| Crystal | Symmetry | Functional | Result |
|---|---|---|---|
| Y$_{3}$IrSn$_{3}$ | C2/m | DFT-r2SCAN | maximum ρλ over the transport axes 43.8 ×10⁻¹⁶ Ω m² |
| RhSbSe | Pmn21 | DFT-r2SCAN | maximum ρλ over the transport axes 280 ×10⁻¹⁶ Ω m² |
| PtAu2Ga2Sn2 | C2/m | DFT-r2SCAN | maximum ρλ over the transport axes 18.9 ×10⁻¹⁶ Ω m² |
| MgTi$_{2}$Rh$_{3}$ | P4/mmm | DFT-r2SCAN | maximum ρλ over the transport axes 49.3 ×10⁻¹⁶ Ω m² |
| Sr2MgRh4Bi3 | P-4m2 | DFT-r2SCAN | maximum ρλ over the transport axes 28.6 ×10⁻¹⁶ Ω m² |
| Na$_{2}$Pt$_{3}$Ga | R$\bar{3}$m | DFT-r2SCAN | maximum ρλ over the transport axes 17.5 ×10⁻¹⁶ Ω m² |
| La$_{8}$IrGa$_{2}$ | C2/m | DFT-r2SCAN | maximum ρλ over the transport axes 32.9 ×10⁻¹⁶ Ω m² |
| Mg$_{2}$Co$_{3}$Sn | R$\bar{3}$m | DFT-r2SCAN | maximum ρλ over the transport axes 20.7 ×10⁻¹⁶ Ω m²; degree of transport spin polarisation 86 % |